[HSE06 on r²SCAN geometries] In-Zn-O in the amorphous phase (In:Zn at. ratio 1:3), Zn atom (neighbours O at 1.96, 2.01 and 2.03 Å; H at 1.67 Å; nearest metal Zn at 2.83 Å; 1.67 Å from the defect) at an O vacancy holding one H (charge +1; as H on metal; the missing O was bonded to 1 In and 3 Zn; nearest metals Zn at 1.9 Å, Zn at 1.9 Å, Zn at 2.5 Å, In at 2.7 Å and In at 3.3 Å) (remark: such values missed their lab check; a learned potential made the glass; the structure isn't a minimum in HSE06): ⁶⁷Zn NQCC (C_Q) = 17.3 MHz, EFG asymmetry parameter η = 0.59
[transition-state theory on CCSD(T)//PBE0-D3(BJ)] gas-phase reaction P(NMe2)3 + H2O → P(NMe2)2(OH) + HNMe2 (remark: not checked against measurements; the barrier from the reactants' complex may be much higher): common logarithm of the pseudo-unimolecular rate constant in s⁻¹ at 200 °C with the co-reactant at 100 Pa = -12.4, common logarithm of the pseudo-unimolecular rate constant in s⁻¹ at 300 °C with the co-reactant at 100 Pa = -9.9, common logarithm of the pseudo-unimolecular rate constant in s⁻¹ at 400 °C with the co-reactant at 100 Pa = -8.1
[ωB97M-V//ωB97X-D3(BJ)] gas-phase dissociation AlH3(SMe2) → AlH3 + Me2S (remark: not checked against measurements): bond dissociation energy (BDE) at 0 K = 0.87 eV
[r²SCAN+rVV10//rev-vdW-DF2] the reaction CH3CH2CH* → CH3CH2C* + H* on Ni/Si-terminated NiSi(010) (axes b < a < c) (remark: not checked against measurements): reaction energy with each species adsorbed separately = 0.16 eV
[r²SCAN+rVV10] Nb on W's site in free-standing monolayer 2H-WTe2 (remark: depends on the cell's size; not checked against measurements): E_f(q=0), references bcc Nb and bcc W = -1.27 eV
[PBE0-D3(BJ)] the gas-phase reaction Ga(NEtMe) → GaH + MeN=CHMe (remark: not checked against measurements): 298 K reaction enthalpy = 165.0 kJ mol⁻¹, reaction entropy ΔS_r (298 K, 1 bar) = 145 J/(mol K)
[RPBE//rev-vdW-DF2] bond-breaking step that turns adsorbed Al(CH3)BrCl into adsorbed Al(CH3)Cl plus bromine adatom on Al/Sc-terminated Al3Sc(111): activation energy from the adsorbed reactant = 0.10 eV, apparent activation energy relative to the gas-phase reactant = -0.81 eV
[GGA-PBEsol] cubic Rh (Fm-3m), kink on the close-packed B-type step (triangular microfacet) on the (111) surface, unreconstructed kinked (13 15 7) surface with 7.7 Å terraces and a kink every 9.3 Å, mean over Rh sites with CN = 11 (r_cut = 3.20 Å): outward displacement from the bulk position normal to the vicinal surface = 0.03 Å, average change from bulk in the lengths of bonds to neighboring atoms = -0.2 %, centroid of the occupied d-projected DOS with respect to E_F = -2.94 eV
[ωB97M-V//ωB97X-D3(BJ)] gas-phase dissociative ionization e⁻ + Rh(C5Me5)(cod) → Rh(cod) + C5Me5⁺ + 2 e⁻, cod: 1,5-cyclooctadiene (remark: not checked against measurements): thermodynamic threshold (T = 0 K) = 10.79 eV
[HSE06 on r²SCAN geometries] Ga-Zn-O in the amorphous phase (Ga:Zn at. ratio 1:2), O atom (bonded to 2 Ga and 1 Zn; 2.91 Å from the defect) at an O vacancy holding one H (charge +1; as H on metal; the missing O was bonded to 2 Ga and 2 Zn; nearest metals Ga at 1.7 Å, Zn at 2.5 Å, Zn at 2.7 Å, Zn at 3.4 Å and Ga at 3.6 Å) (remark: such values missed their lab check; a learned potential made the glass; includes a lasting rearrangement of the glass): C_Q(¹⁷O) = 5.41 MHz
[RPBE+D4] interfacial N in a coherent heterostructure of Cu(111) and two h-BN layers, 1 solute per 0.66 nm², 1:1 surface unit cell match, twist angle 0°, BN strain 0.7% and 0.7% (remark: the same calculation in r2SCAN missed its lab check; an idealized interface, with no sites tried inside the BN): Rice-Wang change in work of separation per solute atom, solute on the Cu fracture surface (negative if embrittling) = 0.34 eV
[rev-vdW-DF2//r²SCAN+rVV10] initially bare Cu(110), after adsorbing 2.8 Br per nm², 0.72 nm² cell (remark: r2SCAN+rVV10 missed its lab check on level shifts): work function = 5.31 eV, work function change relative to the unmodified surface = 0.59 eV
[optB88-vdW//rev-vdW-DF2] reaction Al(CH3)(Cp)* → Al(Cp)* + CH3* on Al/Co-terminated CoAl(110) (remark: this method puts whole depositions too far uphill): reaction energy with each species adsorbed separately = 0.21 eV
[LAK on r²SCAN geometries] low-density amorphous structure of InGaZnO4 at 5.24 grams per cubic centimetre, O atom (of a hydroxyl; neighbours Zn at 1.97 Å (which has 4 O), In at 2.12 Å (4 O), In at 2.49 Å (6 O); H at 0.975 Å; 0.97 Å from the defect) at interstitial H (charge +1; as a hydroxyl; nearest metals Zn at 2.4 Å, In at 2.6 Å, In at 2.9 Å, In at 3.1 Å and Ga at 3.2 Å) (remark: such values missed their lab check; a learned potential made the glass): C_Q(¹⁷O) = -6.67 MHz, EFG asymmetry parameter η = 0.44
[PBE0-D3(BJ)//ωB97X-D3(BJ)] gas-phase dissociative ionization e⁻ + Ru(iPrCp) → Ru⁺ + iPrCp + 2 e⁻ (remark: not checked against measurements; an atom's spin-orbit lowering may be too small): thermodynamic threshold (T = 0 K) = 10.38 eV
[ωB97X-D3(BJ)] gaseous MoO2(NEtMe)⁻, singlet, anion of: (ethylmethylamido)dioxomolybdenum: centre-to-ligand Mo–O distance = 1.721 Å, d(Mo–N) = 1.973 Å, minimum bond angle θ(N–Mo–O) = 118 degrees, largest angle subtended at Mo by N and O = 122 degrees, oxygen–molybdenum–oxygen angle = 120 degrees
[r²SCAN+rVV10] a free-standing (112) film of 8 cation layers cut from tetragonal (P42/nmc) HfO2, indexed on a 3.6 × 3.6 × 5.2 Å cell, at +1.5% biaxial strain, bare (remark: not checked against measurements; it may have no barrier to the lower form; only metastable): cation layer 7 effective coordination number (layers numbered from the higher-vacuum-level side) = 7.5, cation layer 8 effective coordination number (layers numbered from the higher-vacuum-level side) = 4.9
[PBE0-D3(BJ)] gas-phase reaction (CH3)3CNH2 → CH3C(CH2)CH3 + NH3 (remark: not checked against measurements): ΔH_r(T = 298 K) = 66.5 kJ mol⁻¹, reaction entropy ΔS at T = 298 K and p = 1 bar = 158 J/(mol K)
[r²SCAN on r²SCAN+rVV10 geometries] amorphous SiO2 bearing 4.1 OH groups per square nanometer, C atom (in a molecule with no bond to the surface; bonded to 2 H and 2 C; one of 2 alike) of intact adsorbed BuPO3H2, 0.69 nm⁻² coverage (remark: one small patch, and a learned potential made the glass; the surface is metastable, as it has a lower form): ground-state q_Bader(C) = 0.10 e, q_Bader(C) with the core hole (hole charge included) = -1.10 e, Bader electrons gained by the adsorbate upon core-hole creation (overestimates the charge transfer) = 0.06, spread of the C 1s initial-state shifts across like atoms (highest minus lowest) = 0.26 eV
[r²SCAN on r²SCAN+rVV10 geometries] free-standing Hf0.5Zr0.5O2 slab (parent phase: polar orthorhombic Pca21, orientation: (011), cation layers: 8), P ∥ c, alternating Hf/Zr planes, 3 NH3(ads)/37 Å² on each face (remark: not checked against measurements; includes the effect of the field from its faces' net charge): slab energy in excess of the bulk crystal and free NH3 at 0 K, divided by the total area of both surfaces = 0.526 J m-2, energy with respect to the bulk monoclinic (P21/c) phase and isolated NH3 at 0 K = 208.6 meV per cation
[r²SCAN + spin-orbit coupling] Os (P63/mmc), r2SCAN structure: Fermi velocity averaged over the Fermi surface = 7.95 ×10⁵ m/s
[RPBE ΔSCF on r²SCAN+rVV10 geometries] pristine CoSi2(111) terminated by a complete Si–Co–Si triple layer, Si atom (in H7NSi3; bonded to 3 H and N) of reacted trisilylamine (split into H7NSi3 (on Co and Si), H (on Co) and H (on Co and Si)), 0.91 nm⁻² coverage (remark: not checked against measurements; other products may be lower): ΔE_B(Si 2p3/2) relative to Si bound to 3 H and N in gaseous SiH3(NSi2H6), after adding the work function Φ of the adsorbate-free surface = -0.98 eV
[PBEsol + a wind-force scattering model] trigonal Al3Cu2 (P-3m1), vacancy-mediated Cu self-diffusion jump, 4.1 Å hop along (1, 1, 0) in fractional coordinates (remark: the same calculation in r2SCAN missed its lab check; the jump passes through an intermediate minimum): electron-wind coefficient K = Z*_wind ρ for current along the jump (negative for a push along the electron flow) = -91 μΩ·cm
[GGA-PBEsol] V_O in a monoclinic-HfO2(001) stack between TaC(001) electrodes, interface #1, 2.1 Å from the electrode's outermost atomic layer, first shell of 2 Hf and 1 Ta, 7.5×10¹³/cm² (remark: one site in one model; includes another atom's leaving its site; only its sign was checked against measurements): electron injection barrier shift (positive = EWF increase) = -0.03 eV
[ωB97M-V//ωB97X-D3(BJ)] cleavage of the TaF3(OH)–F bond in gas-phase TaF4(OH) (remark: not checked against measurements): bond dissociation energy (BDE) at 0 K = 6.00 eV
[rev-vdW-DF2//r²SCAN+rVV10] otherwise clean GaAs(001)-β2(2×4), reaction In(CH3)2* → InCH3* + CH3(g) (desorption of a radical) at a surface As atom at the trench's edge, 2.55 nm² cell (remark: not checked against measurements; the surface rearranged as it relaxed): E_desorption = 2.54 eV
[rev-vdW-DF2] Cl atom transfer from adsorbed SiHCl2 to the Si-terminated NiSi2(111) surface, leaving SiHCl*: d_TS(Cl-Si), breaking bond = 2.28 Å, TS imaginary mode frequency with a frozen slab (absolute value) = 78 cm^-1, net QTAIM charge on the adsorbate in the transition state = -0.15 e, ΔE_ZPE‡ for the forward reaction = -0.02 eV
[r²SCAN + spin-orbit coupling + Boltzmann transport with a constant mean free path] orthorhombic Rh5Zr3 (Cmcm), structure optimized with r2SCAN, axes chosen so that a > c > b (remark: the same calculation in r2SCAN missed its lab check): apparent charge-carrier density from the modulus of the mean Hall constant at 295 K = 19.2 ×10²² cm⁻³, Hall mobility μ_H at 295 K per nanometer of mean free path = 0.125 cm²/Vs
[r²SCAN ΔSCF] amorphous HfO2 between TiN(001) electrodes with 5.2 more O per nm², N atom (bonded to 5 Ti at 2.01 to 2.12 Å; 3.0 Å from the defect's centre; 2.2 Å into the electrode from the electrode's outer plane) at F on N's site (in the electrode's outer plane) in a stack (remark: atoms' shifts narrowly missed their lab check; one small model of the interface; the stack has a lower, rebuilt form; includes a wider rearrangement of the stack; atoms move off their sites): Fermi-level-referenced N 1s binding energy (calibrated with one measured line) = 396.64 eV, N 1s core-electron binding energy (CEBE) minus its mean inside the electrode without the defect = -0.65 eV
[rev-vdW-DF2] H-passivated Ge(100)-2×1 surface made up of H–Ge–Ge–H dimers, band of the antisymmetric C-H stretch of CH3 bonded to N (2 modes per cell) at the reacting site after the step Ge-H* + SiMe3(NMe2) → Ge-NMe2* + SiHMe3, cell covering 1.3 square nanometres (remark: the product may have lower forms): average length of the stretching bonds = 1.104 Å
[r²SCAN+rVV10] polar o-phase of Hf0.5Zr0.5O2 (Pca2_1) with Sn substituting 6.25% of the cations and 3.12% of the O sites left vacant without charge compensation, mechanically free, single Hf15Zr15Sn2O62 SQS, monodomain, long axis as 1, polarization as 3, sign of P taken from the fluorite reference: clamped-ion term e33^(0) = 0.67 C m⁻², e33^int = -1.99 C m⁻², C33 at fixed internal atomic coordinates = 417 GPa
[HSE06 (partly with r²SCAN force constants) + T-matrix and Boltzmann transport] zinc-blende BP (F-43m), interstitial Cu, charge +1, no free-carrier scattering, 1e20 defects/cm³ (remark: the same calculation in r2SCAN missed its lab check on dopants that give free carriers): lattice thermal conductivity at 300 K with defect scattering from force-constant changes only (defect mass neglected) = 327 W/m-K